Simulation summary

With TM, we obtain for ordered Hf0.5Zr1.5Ti2Al3 (Imm2, #44) (remark: doubtful: it includes the strain energy of another functional's geometry) a formation energy of -0.44 eV atom⁻¹.
Calculations on a (001)-oriented Ag1 S8 V4 surface (I-4m2, #119) (4.8-Å-thick slab) with r2SCAN+D3(BJ) yield a net spin moment of 0.38 μ_B/atom.
Calculations on a (100)-oriented Fe2 Mn1 Ni3 surface (P4/nmm, #129) (5.2-Å-thick slab) with DFT-LDA yield a computed E_g of 0.00 eV.
Calculations on a neutral Hf antisite on the Pd site in Hf1 Pd2 Sr1 (P4/mmm, #123) (32-atom host supercell) with r²SCAN yield a density of states within about 0.4 eV of the Fermi energy of 0.673 states/eV per atom.
In the lab, Ba1 Cl2 H2 O7 (C2/c) shows a formation enthalpy of -0.9207 eV/atom (298 K). With MACE-MPA-0 (machine-learned potential), we obtain for Ba1 Cl2 H2 O7 (C2/c, #15) a formation energy of -1.04 eV atom⁻¹.
With mBEEF, we obtain for O5 Sr2 W1 (C2, #5) (remark: doubtful) a m_h* (harmonic average over directions) of 3.203 m_0.
With DFT-LDA, we obtain for S2 Sc5 Se2 Si1 (C2/m, #12) a formation energy of -1.80 eV atom⁻¹.
Calculations on In4Bi3Sb (I4mm) with GGA-PBEsol yield a computed E_g of 0.00 eV.
With GAM, we obtain for C incorporated on the B sublattice (8-fold site) in Al1 B4 Mn3 (Pmmm, #47) (1 in every 16 substituted) a density of states within about 0.4 eV of the Fermi energy of 0.504 states/eV per atom, a spin polarisation near the Fermi level of 17.54 %, a net spin magnetisation per cell of 16.93 μB and a highest spin magnetic moment among all atomic sites of 2.089 μB.
Calculations on a neutral Zr vacancy (site 2 of 5) in HfZr12Zn3 (P4/mmm) (32-atom cell) with r2SCAN+rVV10 yield a density of states within about 0.4 eV of the Fermi energy of 0.978 states/eV per atom.
With r2SCAN+rVV10, we obtain for a (100)-oriented Be2 S1 Se4 Zn3 surface (I-4m2, #119) (7.6-Å-thick slab) a computed E_g of 2.72 eV.
Calculations on ordered Sn0.375Si0.125Ge0.5C (Fmm2, #42) with PET-OMat-S (machine-learned potential) yield a bulk modulus B_0 of 149 GPa.
Calculations on Co2 Fe2 Ni1 (I4mm, #107) with GGA-PBEsol yield a net spin moment of 1.72 μ_B/atom.
With r2SCAN-L, we obtain for Mo2 Ta1 W5 (I4/mmm, #139) a density of states within about 0.4 eV of the Fermi energy of 0.436 states/eV per atom.
With SevenNet-0+D3(BJ) (machine-learned potential), we obtain for S incorporated on the O sublattice (4-fold site) in silver potassium carbonate (Ibca, #73) (1 in every 12 substituted) a substitutional energy of 2.10 eV.
Calculations on Ru incorporated on the Fe sublattice in Al2 Fe1 Mn1 Pt2 Ti2 (P-4m2, #115) (1 in every 4 substituted) with PET-OMat-S (machine-learned potential) yield a substitutional energy of -0.65 eV.
With r²SCAN, we obtain for a (100)-oriented beta-bismuth(III) fluoride surface (16.3-Å-thick slab) an IP of 7.53 eV.
Calculations on Mn substituting for Pt in B20 PtAl (P213) (12.5% Mn) with HSE yield a density of states within about 0.4 eV of the Fermi energy of 0.167 states/eV per atom, a spin polarisation near the Fermi level of -27.52 %, a net spin magnetisation per cell of 4.065 μB and a highest spin magnetic moment among all atomic sites of 4.225 μB.
With HSE, we obtain for a (110)-oriented Co4 Ni1 Pt5 surface (P4/mmm, #123) (5.7-Å-thick slab) (remark: doubtful: it includes the strain energy of another functional's geometry) a surface energy per unit area of 1.83 J/m2.
With MACE-MPA-0 (machine-learned potential), we obtain for MgAg2Cu (Fm-3m) a softest optical mode frequency at q = 0 (negative if unstable) of 99.92 cm-1.
Calculations on the neutral K vacancy in Co1 H6 K2 Mg1 (P-3, #147) (vs. pure elements, 30 atoms/cell) with PET-OMat-S (machine-learned potential) yield a ΔE_f of 0.21 eV.
Calculations on Au3 Ca2 Pd2 (C2/m, #12) with r2SCAN+SOC yield an atomic volume of 20.1 Å³/atom.
With r²SCAN, we obtain for a (100)-oriented tetragonal dichromium boride surface (7.6-Å-thick slab) (remark: doubtful) a net spin moment of 0.60 μ_B/atom.
With GGA-PBEsol, we obtain for the (110) surface of Pt4PdAu (P4/mmm) (7.9 Å film) a WF of 5.63 eV.